Simulation summary

* Ti4TaV in No. 12, (31-1) surface: r²SCAN work function φ 3.53 eV
* NbCoSi in Pnma, (012) surface, no spin: r²SCAN work function φ 4.26 eV
* HfGaGe in No. 63, (131) surface: r²SCAN work function φ 4.04 eV
* Zr4IrCu in No. 97, (111) surface: r²SCAN work function φ 3.76 eV
* Zr4TaAl3 in No. 140, (001) surface: r²SCAN work function φ 3.87 eV
* WAl in Fd-3m, (331) surface: r²SCAN work function φ 4.71 eV
* Mn2CoB2 in No. 127, (201) surface: r²SCAN work function φ 4.86 eV
* Ru2Ir3 in No. 15, (112) surface: r²SCAN work function φ 5.19 eV
* Pd7Ag6 in No. 166, (10-17) surface: r²SCAN work function φ 4.71 eV
* HfTiSb in No. 62, (101) surface: r²SCAN work function φ 3.81 eV
* Sr5Rh14B10 in No. 69, (013) surface: r²SCAN work function φ 3.12 eV
* ZrTiAl in P63/mmc, (11-20) surface: r²SCAN work function φ 4.32 eV
* ZnZr6N3 in No. 11, (100) surface: r²SCAN work function φ 3.76 eV
* Sc4ZrN4 in R-3m, (10-14) surface: r²SCAN work function φ 2.73 eV
* fluorite-type AuGa2, (331) surface: r²SCAN work function φ 4.44 eV
* CaLaIn in No. 194, (10-13) surface: r²SCAN work function φ 3.00 eV
* ScRuB2 in Pnma, (101) surface: r²SCAN work function φ 2.94 eV
* Nb4GaC2 in Cmcm, (023) surface: GGA-PBEsol work function φ 3.82 eV
* Zr5N4 in P-3m1, (10-13) surface: r²SCAN work function φ 2.83 eV
* LaAgAl2 in No. 63, (110) surface: r²SCAN work function φ 3.04 eV
* Pd12InBi3 in No. 123, (114) surface: r²SCAN work function φ 4.53 eV
* Zr8C2N3 in C2/m, (310) surface: r²SCAN work function φ 3.32 eV
* Rh2PtSn4 in No. 12, (001) surface: r²SCAN work function φ 4.27 eV
* ThRu2Si2 in No. 139, (105) surface: r²SCAN work function φ 3.63 eV